formula & space group & system & method & remark & result \\
\hline
amorphous HfO2 between Ti3AlC(001) electrodes & - & added Al atom (bonded to 1 O at 1.87 Å, 1 C at 2.07 Å and 1 Al at 2.83 Å; in the electrode's outer plane) at Al on Ti's site (in the electrode's outer plane) in a stack & r²SCAN & one small model of the interface; the stack's own moments are left out & ground-state net Bader charge on the aluminum atom 1.44 e \\
HCHO adsorbed on silicon (100)-(2×1) terminated with one Cl per dimer atom & - & not dissociated, surface concentration 0.85E14 cm-2 & rev-vdW-DF2//r2SCAN+rVV10 & not checked against measurements; at best metastable, as a reacted form is lower in r2SCAN+rVV10 & E$_{slab}$+ads − E$_{slab}$ − E$_{ads}$,free -0.14 eV \\
RhAl & Pm-3m & interstitial N, under 1 bar each of NH3 and H2, if no compound forms & PBEsol on rescaled r2SCAN geometries & not checked against measurements & base-10 logarithm of the solid solubility of nitrogen at 100 °C in atoms per matrix atom -46.6; base-10 logarithm of the solid solubility of nitrogen at 400 °C in atoms per matrix atom -25.1; base-10 logarithm of the solid solubility of nitrogen at 800 °C in atoms per matrix atom -14.9 \\
polar orthorhombic (Pca21) Hf$_{0.5}$Zr$_{0.5}$O$_{2}$ with Ce on 6.25% of the cation sites & - & ε$_{xx}$ = ε$_{yy}$ = 0% referred to the polar phase's (001) plane, this phase's own lowest-energy orientation, one SQS realization, Hf$_{15}$Zr$_{15}$Ce$_{2}$O$_{64}$ & PBEsol & not checked against measurements & shortest cell edge in the pseudocubic setting 5.061 angstrom; intermediate edge length of the pseudocubic cell 5.084 angstrom; largest of the three pseudocubic cell lengths 5.260 angstrom \\
ruthenium monosilicide (RuSi) & #221 & freestanding 0.82 nm (110) film, 4-atomic-layer film with current flowing along [1$\bar{1}$0] at 300 K & PBEsol on rescaled r2SCAN geometries & not checked against measurements & Sharvin conductance per unit width with E$_{F}$ shifted by -0.2 eV 6.83 G₀/nm; Sharvin conductance per unit width with E$_{F}$ shifted by -0.1 eV 6.85 G₀/nm; Sharvin conductance per unit width with E$_{F}$ shifted by +0.1 eV 6.21 G₀/nm; Sharvin conductance per unit width with E$_{F}$ shifted by +0.2 eV 5.82 G₀/nm \\
amorphous TiO$_{2}$ surface bearing 4.1 OH groups per nm² & - & MoCl5 adsorbed on a full inhibitor layer of 3-hexyne (bound by hexyne + H* → C6H11*; 2.7 per nm²), less one molecule per cell,, surface cell area 1.46 nm², p = 10 Pa & transition-state theory on HSE06-D3(BJ)//r2SCAN+rVV10 & not checked against measurements; one patch of a glass that a learned potential made; with estimated vibrations & log10(θ) at adsorption-desorption equilibrium for the intact molecule, 400 °C, reactions ignored -2.2 \\
Pt(OH)$_{4}$²⁻ (aq) & - & square-planar configuration, multiplicity 1 & B3LYP-D4/C-PCM with 12 explicit outer waters & - & Pt–O(H) bond length (avg.) 2.048 angstrom; average hydrogen-bond number ⟨N$_{HB}$⟩ (donor: solute, acceptor: outer waters) 3.7; mean number of H-bonds accepted by the solute from the outer waters 8 \\
α-gallium sesquioxide & - & Ti$_{Ga}$, q = +1, defect density 1×10²⁰ cm⁻³, RTA at 300 K, without phonon-carrier scattering & PBEsol (partly with r2SCAN force constants) + T-matrix and Boltzmann transport & the same calculation in r2SCAN missed its lab check on dopants that give free carriers; the defect's scattering is probably a little low & vibrational frequency below which modes carry 50% of the phonon heat flux 2.5 THz; phonon mean free path ℓ at which the normalised accumulated κ is 50% 65 nm \\
gaseous Ru(NH3) & - & name: ammineruthenium & ωB97M-V//ωB97X-D3(BJ) & the triplet is spin-contaminated, so the true gap may differ much; a ground state's spin is unsure & ΔE$_{elec}$(triplet − quintet) -0.22 eV \\
Ga dangling bond back-bonded to three N atoms near the interface of SiO$_{2}$ on the polar faces of Al$_{0.25}$Ga$_{0.75}$N & - & 0.6 Å into the Al0.25Ga0.75N from interface 1, the metal face, (0001), of Al0.25Ga0.75N against SiO2, total charge 0, reaction: Ga• + H2 → Ga-H + H & RPBE & one path at one site in one model; the H2 is bound to the site; the released atom ends up bonded, not free; not checked against measurements & energy of the initial state with respect to the neutral dangling bond plus free H$_{2}$ 0.11 eV; apparent activation energy relative to the separated neutral dangling bond and gas-phase H$_{2}$ 1.14 eV; energy of the final state with respect to the neutral dangling bond plus free H$_{2}$ 0.34 eV; E(separated products) − E(separated reactants) 1.52 eV \\
amorphous InGaZnO_x (In/Ga/Zn molar ratio 1/3/6) & - & Zn atom (bonded to 3 O and 1 H; to 4 O without the defect; 1.65 Å from the defect) at interstitial H (charge -1; as H on metal; nearest metals Zn at 1.6 Å, Zn at 1.6 Å, In at 2.7 Å, Zn at 3.1 Å and Zn at 3.2 Å) & LAK on r2SCAN geometries & such values missed their lab check; a learned potential made the glass; usually not the lowest form at this charge; includes a lasting rearrangement of the glass & C_Q(⁶⁷Zn) -12.8 MHz \\
surface reaction CH$_{3}$CNHCH$_{3}$_ads → CH$_{3}$CNHCH$_{2}$_ads + H_ads on single-crystal Rh(111) & - & - & harmonic transition-state theory on rev-vdW-DF2 & this method missed its lab check on barriers & log10 of the forward rate coefficient in s⁻¹ at 200 °C 5.3; log10 of the forward rate coefficient in s⁻¹ at 300 °C 6.6; log10 of the forward rate coefficient in s⁻¹ at 400 °C 7.5; log10 of the reverse rate coefficient in s⁻¹ per surface site at 300 °C, for unit coverages of the reacting species 5.9 \\
hydrogen-passivated germanium (001) surface with 2×1 periodicity & - & reaction PH3(g) + H* → PH2* + H2(g) (exchange with a surface group; the two bonds swap partners) at a surface Sn atom next to Ge, 2.56 nm² simulation cell & transition-state theory on RPBE//r2SCAN+rVV10 & not checked against measurements & log10(rate/s⁻¹) per free site from the gas at 1 Torr, 300 °C -11.7; log10(rate/s⁻¹) per free site from the gas at 1 Torr, 400 °C -9.4; log10(rate/s⁻¹) per free site from the gas at 1 Torr, 500 °C -7.8 \\
a-InGaZnO$_{4}$ at a low density of 5.53 g/cm³ & - & O atom (bonded to 1 In, 1 Ga and 2 Zn; 3.52 Å from the defect) at an O vacancy holding one H (charge -1; as H on metal; the missing O was bonded to 2 In, 1 Ga and 1 Zn; nearest metals Zn at 1.6 Å, In at 2.0 Å, In at 2.7 Å, Ga at 3.3 Å and Zn at 3.4 Å) & r²SCAN & such values missed their lab check; a learned potential made the glass; metals trap two of the electrons, and in HSE06 such forms are almost never as stable as charge +1; includes a lasting rearrangement of the glass; the sign means little, as η is near 1 & ¹⁷O quadrupolar coupling constant C_Q -2.31 MHz; electric field gradient asymmetry parameter 0.96 \\
[SbCl(OH)$_{2}$] in aqueous solution & - & trigonal pyramidal, S = 0 & ωB97M-V/SMD//B3LYP-D4 with no outer waters & - & IAO charge on Sb 1.55 e; IAO charge on the Cl ligand -0.51 e; mean IAO partial charge on the OH ligands -0.52 e; maximum hydrogen IAO charge 0.398 e \\
In-Ga-O in the amorphous phase (In:Ga at. ratio 3:1) & - & In atom (with a share of the trapped electrons; neighbours O at 2.09, 2.26, 2.29 and 2.35 Å; nearest metal Ga at 2.75 Å; 3.53 Å from the defect) at interstitial H (charge -1; as a hydroxyl; nearest metals In at 2.6 Å, Ga at 2.8 Å, Ga at 2.8 Å, In at 2.9 Å and Ga at 3.0 Å) & r²SCAN & a learned potential made the glass; it may ionize in a larger cell; metals trap two of the electrons, and in HSE06 such forms are almost never as stable as charge +1 & additional s electron count in the atom's sphere compared with its defect-free value 0.14 \\